Relaxed structures from a DFT study of interstitial Mg at the threading edge (a-type) dislocation in AlN (P63mc)

They can include metastable forms and reference structures, such as a clean host or a free molecule. Learned potentials proposed many of the starting structures, and made any amorphous part.

The defect in the perfect supercell (Al336MgN336), relaxed in r2SCAN:
673
Lattice="17.088 -18.8346 0 20.1949 18.8346 0 0 0 9.9566" pbc="T T T"
Al 15.524 -14.378 0.113
Al 18.638 -14.354 0.083
N 17.069 -15.445 0.28
Mg 16.989 -17.542 0.635
N 1.548 -0.862 1.849
N 21.783 -14.34 1.868
N 10.87 -11.658 1.89
N 23.311 -11.652 1.882
N 13.965 -11.637 1.88
N 17.081 -11.638 1.864
N 20.218 -11.628 1.86
N 9.319 -8.968 1.885
N 12.421 -8.96 1.884
N 15.531 -8.958 1.884
N 18.644 -8.957 1.881
N 21.758 -8.953 1.879
N 24.86 -8.964 1.882
N 7.767 -6.279 1.883
N 10.872 -6.275 1.883
N 13.979 -6.272 1.884
N 17.087 -6.271 1.883
N 20.196 -6.27 1.882
N 23.305 -6.27 1.882
N 26.409 -6.276 1.883
N 29.514 -6.281 1.884
N 6.214 -3.589 1.88
N 9.32 -3.587 1.882
N 12.427 -3.585 1.883
N 15.534 -3.584 1.883
N 18.641 -3.583 1.883
N 21.748 -3.583 1.883
N 24.855 -3.584 1.884
N 27.959 -3.588 1.885
N 31.064 -3.592 1.885
N 4.664 -0.899 1.879
N 7.769 -0.897 1.881
N 10.876 -0.896 1.882
N 13.981 -0.895 1.883
N 17.087 -0.894 1.883
N 20.194 -0.894 1.884
N 23.3 -0.894 1.884
N 26.405 -0.896 1.885
N 29.509 -0.899 1.887
N 32.613 -0.902 1.89
N 35.721 -0.873 1.862
N 3.099 1.782 1.872
N 6.223 1.798 1.879
N 9.327 1.795 1.881
N 12.431 1.795 1.882
N 15.535 1.795 1.883
N 18.641 1.795 1.883
N 21.746 1.795 1.884
N 24.85 1.795 1.885
N 27.953 1.795 1.887
N 31.053 1.795 1.891
N 34.173 1.785 1.891
N 7.782 4.488 1.881
N 10.881 4.485 1.882
N 13.984 4.484 1.883
N 17.089 4.484 1.883
N 20.194 4.485 1.884
N 23.299 4.485 1.884
N 26.403 4.486 1.886
N 29.503 4.486 1.888
N 32.597 4.485 1.885
N 9.326 7.178 1.882
N 12.43 7.174 1.882
N 15.535 7.173 1.883
N 18.641 7.173 1.883
N 21.747 7.174 1.884
N 24.853 7.175 1.885
N 27.959 7.176 1.886
N 10.876 9.866 1.883
N 13.981 9.862 1.883
N 17.088 9.862 1.883
N 20.194 9.863 1.883
N 23.301 9.864 1.883
N 26.408 9.864 1.884
N 15.532 12.549 1.883
N 18.641 12.552 1.882
N 21.747 12.555 1.881
N 24.855 12.554 1.881
N 17.084 15.236 1.882
N 23.299 15.244 1.875
N 20.192 15.252 1.884
N 15.455 -14.296 2.03
N 18.715 -14.29 2.013
Al 17.085 -15.254 2.271
N 17.074 -17.134 2.538
Al 13.933 -15.251 2.502
Al 20.25 -15.247 2.461
Al 12.426 -12.553 2.477
Al 15.521 -12.501 2.494
Al 18.657 -12.483 2.462
Al 21.753 -12.547 2.467
Al 10.874 -9.864 2.476
Al 13.974 -9.851 2.475
Al 23.305 -9.859 2.47
Al 26.41 -9.864 2.471
Al 17.088 -9.849 2.471
Al 20.205 -9.845 2.468
Al 9.322 -7.175 2.473
Al 12.426 -7.169 2.474
Al 15.534 -7.167 2.473
Al 18.642 -7.165 2.472
Al 21.752 -7.164 2.471
Al 24.855 -7.172 2.472
Al 27.96 -7.176 2.473
Al 4.664 -4.489 2.468
Al 7.77 -4.486 2.471
Al 10.875 -4.483 2.472
Al 13.981 -4.481 2.473
Al 17.088 -4.479 2.473
Al 20.194 -4.479 2.473
Al 23.301 -4.479 2.473
Al 26.405 -4.484 2.474
Al 29.509 -4.489 2.474
Al 3.111 -1.799 2.452
Al 6.22 -1.797 2.471
Al 9.324 -1.794 2.471
Al 12.429 -1.792 2.472
Al 15.535 -1.791 2.473
Al 18.641 -1.791 2.473
Al 21.746 -1.791 2.473
Al 24.851 -1.792 2.474
Al 27.955 -1.795 2.475
Al 31.057 -1.8 2.478
Al 34.162 -1.808 2.466
Al 4.679 0.898 2.463
Al 7.776 0.897 2.47
Al 10.879 0.897 2.471
Al 13.983 0.898 2.472
Al 17.088 0.898 2.473
Al 20.193 0.898 2.473
Al 23.298 0.898 2.474
Al 26.402 0.897 2.476
Al 29.502 0.895 2.478
Al 32.598 0.895 2.476
Al 6.233 3.595 2.473
Al 9.33 3.589 2.472
Al 12.432 3.588 2.472
Al 15.536 3.588 2.472
Al 18.641 3.588 2.473
Al 21.747 3.588 2.474
Al 24.851 3.588 2.475
Al 27.954 3.588 2.477
Al 31.051 3.591 2.481
Al 7.772 6.282 2.47
Al 10.876 6.278 2.472
Al 13.982 6.277 2.472
Al 17.088 6.277 2.473
Al 20.195 6.277 2.473
Al 23.301 6.278 2.474
Al 26.407 6.279 2.475
Al 29.512 6.28 2.477
Al 12.426 8.967 2.472
Al 15.533 8.966 2.472
Al 18.641 8.966 2.472
Al 21.748 8.966 2.472
Al 24.855 8.967 2.473
Al 27.962 8.968 2.474
Al 13.977 11.654 2.473
Al 17.086 11.654 2.472
Al 20.194 11.655 2.471
Al 23.302 11.657 2.471
Al 26.41 11.657 2.472
Al 15.525 14.34 2.473
Al 18.639 14.344 2.472
Al 21.747 14.347 2.47
Al 20.189 17.051 2.459
Al 1.654 0.856 2.643
Al 35.599 0.842 2.669
N 20.269 -15.274 4.33
N 18.653 -12.449 4.324
N 13.929 -15.272 4.381
N 12.428 -12.554 4.382
N 15.528 -12.488 4.371
N 21.75 -12.55 4.372
N 10.873 -9.863 4.376
N 23.305 -9.858 4.37
N 26.41 -9.864 4.371
N 13.974 -9.848 4.376
N 17.087 -9.837 4.372
N 20.207 -9.836 4.367
N 9.322 -7.175 4.373
N 12.425 -7.168 4.374
N 15.532 -7.162 4.373
N 18.643 -7.16 4.371
N 21.753 -7.16 4.37
N 24.855 -7.171 4.372
N 27.959 -7.177 4.372
N 4.669 -4.497 4.367
N 7.771 -4.488 4.371
N 10.875 -4.482 4.372
N 13.981 -4.479 4.372
N 17.088 -4.477 4.372
N 20.195 -4.476 4.372
N 23.302 -4.478 4.372
N 26.405 -4.484 4.373
N 29.509 -4.489 4.373
N 3.122 -1.822 4.353
N 6.222 -1.801 4.37
N 9.325 -1.795 4.371
N 12.43 -1.792 4.372
N 15.535 -1.79 4.372
N 18.641 -1.789 4.372
N 21.747 -1.789 4.373
N 24.852 -1.791 4.373
N 27.954 -1.796 4.375
N 31.056 -1.803 4.377
N 34.157 -1.823 4.367
N 4.698 0.887 4.362
N 7.784 0.894 4.369
N 10.881 0.896 4.371
N 13.984 0.898 4.372
N 17.088 0.899 4.372
N 20.193 0.899 4.373
N 23.298 0.899 4.374
N 26.4 0.897 4.375
N 29.498 0.893 4.377
N 32.585 0.887 4.377
N 6.235 3.59 4.373
N 9.331 3.587 4.371
N 12.432 3.587 4.372
N 15.536 3.588 4.372
N 18.641 3.588 4.373
N 21.747 3.588 4.373
N 24.851 3.588 4.375
N 27.954 3.588 4.377
N 31.052 3.587 4.382
N 7.772 6.281 4.37
N 10.876 6.278 4.371
N 13.982 6.277 4.372
N 17.088 6.277 4.372
N 20.195 6.278 4.373
N 23.301 6.278 4.373
N 26.407 6.278 4.375
N 29.513 6.279 4.377
N 12.426 8.966 4.372
N 15.533 8.966 4.372
N 18.641 8.966 4.372
N 21.748 8.967 4.372
N 24.855 8.967 4.373
N 27.962 8.968 4.374
N 13.975 11.652 4.372
N 17.085 11.653 4.372
N 20.194 11.654 4.371
N 23.303 11.655 4.371
N 26.412 11.655 4.371
N 15.522 14.335 4.371
N 18.637 14.34 4.371
N 21.749 14.342 4.369
N 20.19 17.036 4.364
N 1.669 0.827 4.496
N 35.604 0.825 4.503
N 17.106 -15.194 4.585
Al 17.08 -17.105 4.712
Al 18.751 -14.26 4.771
Al 15.462 -14.296 4.861
Al 21.771 -14.344 4.976
Al 10.873 -11.657 4.966
Al 23.307 -11.653 4.959
Al 13.974 -11.636 4.981
Al 17.092 -11.629 4.966
Al 20.208 -11.624 4.969
Al 9.321 -8.969 4.964
Al 12.424 -8.96 4.966
Al 15.532 -8.955 4.963
Al 18.646 -8.953 4.958
Al 21.757 -8.952 4.961
Al 24.858 -8.965 4.961
Al 7.77 -6.281 4.961
Al 10.874 -6.275 4.963
Al 13.98 -6.272 4.963
Al 17.088 -6.27 4.961
Al 20.197 -6.269 4.961
Al 23.304 -6.27 4.962
Al 26.407 -6.277 4.962
Al 29.511 -6.283 4.962
Al 6.219 -3.594 4.959
Al 9.323 -3.588 4.961
Al 12.428 -3.585 4.962
Al 15.534 -3.584 4.962
Al 18.641 -3.583 4.962
Al 21.748 -3.582 4.962
Al 24.853 -3.584 4.963
Al 27.957 -3.589 4.963
Al 31.06 -3.596 4.964
Al 1.574 -0.965 4.983
Al 35.702 -0.957 5.007
Al 4.67 -0.903 4.952
Al 7.774 -0.898 4.959
Al 10.878 -0.896 4.961
Al 13.982 -0.895 4.961
Al 17.088 -0.894 4.962
Al 20.194 -0.894 4.962
Al 23.299 -0.895 4.963
Al 26.403 -0.896 4.964
Al 29.505 -0.9 4.966
Al 32.608 -0.905 4.963
Al 3.178 1.806 4.986
Al 6.238 1.796 4.959
Al 9.331 1.795 4.961
Al 12.432 1.794 4.961
Al 15.536 1.794 4.962
Al 18.641 1.795 4.962
Al 21.746 1.795 4.963
Al 24.849 1.795 4.964
Al 27.95 1.794 4.967
Al 31.044 1.792 4.97
Al 34.108 1.795 5.021
Al 7.781 4.489 4.963
Al 10.88 4.485 4.961
Al 13.984 4.484 4.962
Al 17.088 4.484 4.962
Al 20.194 4.484 4.962
Al 23.299 4.485 4.963
Al 26.403 4.485 4.965
Al 29.504 4.486 4.97
Al 32.601 4.488 4.984
Al 9.324 7.177 4.961
Al 12.428 7.174 4.961
Al 15.534 7.172 4.962
Al 18.641 7.172 4.962
Al 21.748 7.173 4.962
Al 24.854 7.174 4.963
Al 27.961 7.175 4.965
Al 10.874 9.865 4.962
Al 13.978 9.86 4.962
Al 17.086 9.86 4.962
Al 20.194 9.86 4.961
Al 23.302 9.861 4.961
Al 26.41 9.862 4.962
Al 15.528 12.544 4.962
Al 18.639 12.545 4.961
Al 21.748 12.547 4.96
Al 24.86 12.546 4.96
Al 17.073 15.223 4.96
Al 20.192 15.231 4.956
Al 23.313 15.225 4.954
N 18.818 -14.193 6.618
N 17.081 -17.181 6.737
Al 17.183 -15.124 6.691
N 15.473 -14.3 6.753
N 21.763 -14.351 6.874
N 10.873 -11.659 6.866
N 17.092 -11.651 6.869
N 23.311 -11.653 6.857
N 13.98 -11.649 6.88
N 20.219 -11.614 6.868
N 9.321 -8.969 6.864
N 12.426 -8.964 6.866
N 15.534 -8.96 6.863
N 18.643 -8.955 6.859
N 24.859 -8.964 6.86
N 21.759 -8.949 6.86
N 7.769 -6.281 6.861
N 10.874 -6.276 6.863
N 13.98 -6.274 6.863
N 17.087 -6.27 6.861
N 20.196 -6.27 6.861
N 23.306 -6.269 6.861
N 26.409 -6.277 6.862
N 29.513 -6.282 6.862
N 6.217 -3.592 6.859
N 9.322 -3.588 6.861
N 12.428 -3.586 6.861
N 15.534 -3.584 6.862
N 18.641 -3.582 6.861
N 21.748 -3.582 6.862
N 24.855 -3.584 6.862
N 27.958 -3.588 6.863
N 31.062 -3.595 6.864
N 1.57 -0.992 6.867
N 35.708 -0.977 6.885
N 4.665 -0.9 6.856
N 7.773 -0.898 6.859
N 10.877 -0.897 6.861
N 13.982 -0.895 6.861
N 17.088 -0.894 6.862
N 20.194 -0.894 6.862
N 23.299 -0.894 6.863
N 26.404 -0.895 6.864
N 29.507 -0.899 6.865
N 32.612 -0.904 6.866
N 3.142 1.805 6.866
N 6.229 1.792 6.86
N 9.328 1.794 6.86
N 12.431 1.794 6.861
N 15.536 1.795 6.861
N 18.641 1.795 6.862
N 21.746 1.795 6.862
N 24.851 1.795 6.864
N 27.954 1.794 6.866
N 31.055 1.791 6.87
N 34.144 1.797 6.897
N 7.778 4.487 6.861
N 10.88 4.485 6.861
N 13.984 4.484 6.861
N 17.089 4.484 6.861
N 20.194 4.484 6.862
N 23.3 4.485 6.863
N 26.405 4.485 6.865
N 29.51 4.484 6.869
N 32.617 4.483 6.882
N 9.325 7.177 6.86
N 12.429 7.173 6.861
N 15.535 7.172 6.861
N 18.641 7.172 6.861
N 21.748 7.173 6.862
N 24.854 7.173 6.863
N 27.961 7.174 6.865
N 10.875 9.865 6.861
N 13.979 9.859 6.861
N 17.087 9.859 6.861
N 20.195 9.86 6.861
N 23.302 9.861 6.861
N 26.41 9.861 6.862
N 15.528 12.542 6.861
N 18.638 12.543 6.861
N 21.749 12.544 6.859
N 24.859 12.545 6.86
N 17.073 15.218 6.86
N 20.192 15.219 6.857
N 23.313 15.22 6.856
Al 1.604 0.815 7.28
Al 20.145 -15.212 7.447
Al 18.667 -12.541 7.427
Al 21.754 -12.55 7.443
Al 17.09 -9.858 7.449
Al 23.304 -9.86 7.448
Al 26.409 -9.865 7.45
Al 18.641 -7.166 7.45
Al 4.672 -4.5 7.449
Al 7.772 -4.487 7.45
Al 3.138 -1.832 7.449
Al 6.223 -1.797 7.445
Al 9.326 -1.795 7.449
Al 35.697 0.84 7.382
Al 7.778 0.896 7.45
Al 6.221 3.59 7.449
Al 9.327 3.589 7.45
Al 7.771 6.281 7.449
Al 20.194 11.651 7.45
Al 23.304 11.652 7.449
Al 18.633 14.333 7.449
Al 21.751 14.335 7.446
Al 14.008 -15.232 7.459
Al 12.429 -12.555 7.46
Al 15.54 -12.572 7.452
Al 10.876 -9.866 7.455
Al 13.983 -9.859 7.457
Al 20.204 -9.839 7.451
Al 9.323 -7.176 7.452
Al 12.428 -7.172 7.453
Al 15.535 -7.17 7.452
Al 21.752 -7.162 7.451
Al 24.855 -7.172 7.451
Al 27.959 -7.177 7.451
Al 10.876 -4.484 7.451
Al 13.982 -4.482 7.451
Al 17.088 -4.479 7.451
Al 20.194 -4.478 7.451
Al 23.301 -4.479 7.452
Al 26.405 -4.484 7.452
Al 29.508 -4.489 7.452
Al 12.43 -1.793 7.451
Al 15.535 -1.791 7.451
Al 18.641 -1.79 7.451
Al 21.746 -1.79 7.452
Al 24.851 -1.792 7.453
Al 27.954 -1.795 7.454
Al 31.056 -1.8 7.453
Al 34.142 -1.832 7.457
Al 4.68 0.901 7.454
Al 10.879 0.897 7.45
Al 13.983 0.898 7.451
Al 17.088 0.898 7.451
Al 20.193 0.898 7.452
Al 23.298 0.898 7.453
Al 26.402 0.897 7.454
Al 29.504 0.895 7.457
Al 32.602 0.892 7.473
Al 12.431 3.587 7.45
Al 15.536 3.587 7.451
Al 18.641 3.587 7.451
Al 21.747 3.588 7.452
Al 24.852 3.588 7.453
Al 27.958 3.588 7.456
Al 31.065 3.586 7.46
Al 10.876 6.278 7.45
Al 13.981 6.276 7.451
Al 17.088 6.276 7.451
Al 20.195 6.276 7.451
Al 23.301 6.277 7.452
Al 26.408 6.278 7.454
Al 29.516 6.278 7.456
Al 12.425 8.965 7.451
Al 15.532 8.964 7.451
Al 18.64 8.964 7.451
Al 21.749 8.965 7.451
Al 24.857 8.966 7.452
Al 27.964 8.966 7.453
Al 17.083 11.65 7.451
Al 13.974 11.65 7.451
Al 26.414 11.653 7.451
Al 15.52 14.331 7.452
Al 20.187 17 7.459
Al 17.405 -16.302 8.657
N 18.638 -12.588 9.349
N 21.756 -12.549 9.343
N 17.088 -9.867 9.347
N 20.194 -9.856 9.348
N 23.303 -9.86 9.348
N 26.409 -9.865 9.35
N 18.641 -7.169 9.35
N 21.749 -7.167 9.35
N 4.663 -4.487 9.348
N 7.769 -4.486 9.349
N 3.117 -1.794 9.346
N 6.218 -1.795 9.346
N 9.324 -1.795 9.349
N 7.77 0.895 9.35
N 10.877 0.896 9.35
N 35.705 0.868 9.287
N 1.498 0.957 9.252
N 6.225 3.587 9.347
N 9.327 3.587 9.349
N 12.431 3.587 9.35
N 7.771 6.28 9.349
N 10.876 6.278 9.35
N 20.195 11.656 9.35
N 23.302 11.657 9.35
N 21.748 14.348 9.347
N 14 -15.247 9.371
N 20.19 -15.231 9.373
N 12.428 -12.559 9.358
N 15.545 -12.607 9.366
N 10.876 -9.867 9.354
N 13.986 -9.87 9.355
N 9.322 -7.176 9.351
N 12.429 -7.175 9.352
N 15.535 -7.172 9.351
N 24.854 -7.172 9.35
N 27.959 -7.177 9.351
N 10.876 -4.484 9.351
N 13.981 -4.482 9.351
N 17.087 -4.48 9.351
N 20.194 -4.479 9.35
N 23.3 -4.48 9.351
N 26.405 -4.484 9.351
N 29.508 -4.489 9.352
N 12.429 -1.793 9.35
N 15.535 -1.791 9.351
N 18.641 -1.79 9.351
N 21.746 -1.79 9.351
N 24.851 -1.792 9.352
N 27.954 -1.796 9.353
N 31.054 -1.801 9.353
N 34.137 -1.827 9.353
N 4.657 0.897 9.353
N 13.983 0.897 9.35
N 17.088 0.899 9.351
N 20.194 0.899 9.351
N 23.299 0.898 9.352
N 26.403 0.897 9.354
N 29.506 0.894 9.357
N 32.607 0.89 9.369
N 15.536 3.588 9.35
N 18.641 3.588 9.351
N 21.747 3.588 9.352
N 24.853 3.588 9.353
N 27.958 3.588 9.355
N 31.065 3.584 9.358
N 13.982 6.277 9.35
N 17.088 6.277 9.351
N 20.195 6.278 9.351
N 23.301 6.278 9.352
N 26.408 6.278 9.353
N 29.516 6.278 9.356
N 12.426 8.966 9.35
N 15.533 8.966 9.351
N 18.641 8.966 9.35
N 21.748 8.967 9.351
N 24.856 8.968 9.351
N 27.963 8.968 9.353
N 13.975 11.652 9.351
N 17.085 11.654 9.351
N 26.411 11.657 9.351
N 15.522 14.335 9.352
N 18.638 14.344 9.35
N 20.189 17.035 9.356
Al 21.763 -14.339 9.929
Al 10.876 -11.661 9.946
Al 13.988 -11.669 9.94
Al 17.087 -11.668 9.926
Al 20.199 -11.657 9.923
Al 23.305 -11.654 9.938
Al 9.323 -8.97 9.942
Al 12.431 -8.97 9.942
Al 15.537 -8.968 9.941
Al 18.64 -8.965 9.939
Al 21.75 -8.962 9.938
Al 24.856 -8.966 9.939
Al 7.77 -6.28 9.94
Al 10.876 -6.279 9.941
Al 13.982 -6.276 9.941
Al 17.088 -6.274 9.94
Al 20.194 -6.273 9.939
Al 23.302 -6.274 9.94
Al 26.406 -6.278 9.94
Al 29.511 -6.283 9.941
Al 6.218 -3.59 9.937
Al 9.323 -3.588 9.939
Al 12.429 -3.587 9.94
Al 15.534 -3.585 9.94
Al 18.641 -3.584 9.94
Al 21.747 -3.584 9.94
Al 24.853 -3.585 9.941
Al 27.956 -3.589 9.942
Al 31.059 -3.595 9.941
Al 1.564 -0.89 9.878
Al 4.672 -0.895 9.938
Al 7.772 -0.897 9.938
Al 10.877 -0.897 9.939
Al 13.982 -0.896 9.94
Al 17.088 -0.895 9.94
Al 20.193 -0.895 9.941
Al 23.299 -0.895 9.941
Al 26.403 -0.896 9.943
Al 29.505 -0.899 9.944
Al 32.6 -0.903 9.947
Al 35.68 -0.925 9.887
Al 3.094 1.801 9.918
Al 6.219 1.799 9.937
Al 9.325 1.795 9.938
Al 12.43 1.794 9.939
Al 15.535 1.794 9.94
Al 18.641 1.795 9.94
Al 21.746 1.795 9.941
Al 24.851 1.795 9.942
Al 27.954 1.794 9.944
Al 31.057 1.794 9.948
Al 34.187 1.78 9.925
Al 7.775 4.487 9.938
Al 10.878 4.485 9.939
Al 13.983 4.484 9.94
Al 17.088 4.484 9.94
Al 20.194 4.484 9.941
Al 23.3 4.485 9.942
Al 26.406 4.485 9.943
Al 29.512 4.485 9.945
Al 32.622 4.481 9.943
Al 9.323 7.176 9.939
Al 12.428 7.173 9.94
Al 15.534 7.172 9.94
Al 18.641 7.173 9.94
Al 21.748 7.173 9.941
Al 24.855 7.174 9.942
Al 27.962 7.174 9.943
Al 10.873 9.864 9.94
Al 13.978 9.86 9.94
Al 17.087 9.86 9.94
Al 20.195 9.861 9.94
Al 23.302 9.863 9.94
Al 26.41 9.863 9.941
Al 15.527 12.544 9.941
Al 18.639 12.548 9.939
Al 21.748 12.551 9.938
Al 24.858 12.552 9.939
Al 17.073 15.222 9.942
Al 20.193 15.238 9.942
Al 23.303 15.239 9.935
